{"compound": "V3Ru", "space_group": "Cmcm, #63", "system": "(001) surface plane, 4.2 Å film", "method": "r²SCAN", "surface energy [J/m²]": 2.98}
{"compound": "LaScC", "space_group": "Pmmn, #59", "system": "(010) surface plane, 13.7 Å film", "method": "PET-OMat-S (machine-learned potential)", "surface energy [J/m²]": 0.58}
{"compound": "HfIrSn", "space_group": "F-43m, #216", "system": "(110) surface plane, 6.7 Å film", "method": "HSE06", "remark": "doubtful: it includes the strain energy of another functional's geometry", "surface energy [J/m²]": 1.74}
{"compound": "BaCu2Sb2", "space_group": "P4/nmm, #129", "system": "(100) surface plane, 6.9 Å film", "method": "r2SCAN+SOC", "remark": "doubtful: it includes the strain energy of another functional's geometry", "surface energy [J/m²]": 0.61}